Mg$_{2}$Cd$_{3}$S$_{3}$Te$_{2}$ [R3m], (11$\bar{2}$0) facet, t$_{film}$ = 8.5 Å / DFT (r2SCAN) / electron affinity 3.74 eV
SrAg$_{2}$Te$_{2}$ [P$\bar{3}$m1], (11$\bar{2}$0) facet, t$_{film}$ = 13.9 Å / r2SCAN+rVV10 / electron affinity 3.01 eV
LaAs$_{2}$ (lanthanum diarsenide) [P2$_{1}$/c], (001) facet, t$_{film}$ = 10.2 Å / HISS+SOC / electron affinity 3.07 eV
H$_{2}$InPO$_{5}$ [P$\bar{1}$], (100) facet, t$_{film}$ = 10.4 Å / DFT (r2SCAN) / electron affinity 4.54 eV
AgZnInSe$_{3}$ [Cm], (010) facet, t$_{film}$ = 6.2 Å / DFT (PBEsol) / electron affinity 4.33 eV
Fr$_{2}$Na$_{3}$Br$_{5}$ [C2/m], (010) facet, t$_{film}$ = 7.0 Å / rMS-RPBEl / electron affinity 1.45 eV
CaV$_{3}$O$_{8}$ [C2/m], (110) facet, t$_{film}$ = 14.0 Å / DFT (r2SCAN) / electron affinity 4.75 eV
Tl$_{2}$ZrBr$_{6}$, thin film exposing the (001) face, ≈12-Å-thick layer, indices in the ordered crystal's lattice basis / DFT-LDA / electron affinity 4.13 eV
CsRbHCl [R3m], (11$\bar{2}$0) facet, t$_{film}$ = 4.5 Å / DFT (r2SCAN) / electron affinity 0.40 eV
Hf$_{2}$Zr$_{2}$TiSe$_{10}$ [Cm], 2D form, 1L nanosheet / rVV10 / electron affinity 5.39 eV
Cs$_{2}$AuCuSe$_{2}$ [C2/m], (010) facet, t$_{film}$ = 10.8 Å / DFT (PBEsol) / electron affinity 1.17 eV
BiBO$_{3}$ (bismuth orthoborate) [P2$_{1}$/c], (001) facet, t$_{film}$ = 7.9 Å / DFT (PBEsol) / electron affinity 2.56 eV